| Crystal | Case | Theory | Remark | Net s spin on the atom (in its PAW sphere) [electrons] | Net p spin on the atom (in its PAW sphere) [electrons] |
|---|---|---|---|---|---|
| amorphous InGaZnO4 of low density (5.24 g/cm³) | O atom (neighbours Zn at 2.02 Å (which has 4 O), In at 2.07 Å (6 O), Zn at 2.14 Å (5 O), In at 2.18 Å (4 O); 5.28 Å from the defect) at an O vacancy holding one H (charge 0; as H on metal; the missing O was bonded to 2 Ga and 1 Zn; nearest metals Ga at 1.7 Å, Zn at 2.0 Å, Ga at 2.3 Å, Zn at 3.0 Å and Zn at 3.4 Å) | r²SCAN | a learned potential made the glass; it may ionize in a larger cell; this form is never the stable one in HSE06 | 0.008 | 0.073 |